Computed values

r2SCAN on HSE06 geometries run on c-Si, vacancy–vacancy defect pair (V_Si–V_Si), charge +1, spin 1/2, about C2h symmetry, nucleus: Si with 4 Si at 2.34 to 2.38 Å, 3.86 Å from the atom with the most spin, mean of 4 alike (remark: the ground state is unsure; not the lowest state that a search found; the isotropic part lacks core polarization) finished: isotropic hyperfine interaction with the ²⁹Si nucleus = -19.6 MHz, axial component b of the ²⁹Si hyperfine tensor (A∥ = a + 2b) = -1.71 MHz
PBEsol on HSE06 geometries run on 4H-CSi (#186), silicon-site iron (Fe_Si), 4H polytype, charge -1, spin 5/2, on the hexagonal site of Si, about C3v symmetry, nucleus: Si with 4 C at 1.84 to 1.90 Å, 3.08 Å from the atom with the most spin, mean of 6 alike (remark: the isotropic part lacks core polarization) finished: isotropic hyperfine interaction with the ²⁹Si nucleus = -5.35 MHz, axial component b of the ²⁹Si hyperfine tensor (A∥ = a + 2b) = -0.66 MHz